reaction Co(tmeda)(C2H4)* → Co(C2H4)* + tmeda* on Co(0001), tmeda: tetramethylethylenediamine | rev-vdW-DF2 (remark: the barrier may be too low, as DFT didn't follow the whole path) | transition-state Co–N bond length for the bond being broken 3.00 Å | magnitude of the TS imaginary frequency with the slab atoms held fixed 53 cm⁻¹ | net QTAIM charge on the adsorbate in the transition state -0.30 e | zero-point energy correction to the forward activation energy -0.10 eV
reaction Co(Me-amd)2* → Co(Me-amd)* + Me-amd* on Co/Si-terminated CoSi(100) precovered with 2.6 N(CH3)2 per nm², 1.56 nm² cell, Me-amd: N,N'-dimethylacetamidinate | rev-vdW-DF2 (remark: a lower path may have been missed; DFT didn't follow the whole path) | transition-state Co–N bond length for the bond being broken 1.98 Å | magnitude of the TS imaginary frequency with the slab atoms held fixed 100 cm⁻¹ | net QTAIM charge on the adsorbate in the transition state -0.58 e | zero-point energy correction to the forward activation energy -0.08 eV